Calculated properties

When a surface Ru atom (bonded to 9 Ru, and to Ti of the adsorbate; level with the adsorbate-free surface's top heavy atom) beside the adsorbed product of the step Ti(NMe2)4 → Ti(NMe2)3* + NMe2* on clean Ru(0001) (adsorbate coverage of 0.99 per nm²) is calculated with RPBE ΔSCF on r2SCAN+rVV10 geometries (remark: its lab check passed, but had no case like this; the product may have lower forms), the Ru 3d5/2 core-level binding energy (CLBE, Fermi-level reference, aligned to one measured peak) is 279.58 eV and the Ru 3d5/2 binding energy shift relative to the substrate peak is -0.42 eV.